Within DD-r2SCANH with spin-orbit coupling, Zn2SnSiN4 [Pmn21] is found to have an excess of the least direct gap over the band gap by DD-r2SCANH of 0.00 eV.
RbCuTeS3 [Pbca] was studied in DD-r2SCANH with spin-orbit coupling, where its excess of the least direct gap over the band gap by DD-r2SCANH equals 0.00 eV.
Within DD-r2SCANH with spin-orbit coupling, YAlF6 [R-3, rhombohedral] is found to have an excess of the least direct gap over the band gap by DD-r2SCANH of 0.00 eV.
Within DD-r2SCANH with spin-orbit coupling, HgSb2S4 [C2/m, monoclinic] is found to have an excess of the least direct gap over the band gap by DD-r2SCANH of 0.02 eV.
Within DD-r2SCANH with spin-orbit coupling, LiGaTi2O6 [P-31m, trigonal] is found to have an excess of the least direct gap over the band gap by DD-r2SCANH of 0.54 eV.
Within DD-r2SCANH with spin-orbit coupling, Li3Ta3OS2F12 [P4/n] is found to have an excess of the least direct gap over the band gap by DD-r2SCANH of 0.02 eV.
LiBa2InTe3 [P3m1, trigonal] was studied in DD-r2SCANH with spin-orbit coupling, where its excess of the least direct gap over the band gap by DD-r2SCANH equals 0.25 eV.
MgBeSiO4 [Cmcm, orthorhombic] was studied in DD-r2SCANH, where its excess of the least direct gap over the band gap by DD-r2SCANH equals 0.00 eV.
Within DD-r2SCANH with spin-orbit coupling, Li2GeAs2 [Fdd2, orthorhombic] is found to have an excess of the least direct gap over the band gap by DD-r2SCANH of 0.43 eV.
Li5SbO5 [C2/m] was studied in DD-r2SCANH with spin-orbit coupling, where its excess of the least direct gap over the band gap by DD-r2SCANH equals 0.39 eV.
Within DD-r2SCANH with spin-orbit coupling, chalcopyrite copper indium sulfide [I-42d, tetragonal] is found to have an excess of the least direct gap over the band gap by DD-r2SCANH of 0.00 eV.
LiHgTaS4 [I-4] was studied in DD-r2SCANH with spin-orbit coupling, where its excess of the least direct gap over the band gap by DD-r2SCANH equals 0.35 eV.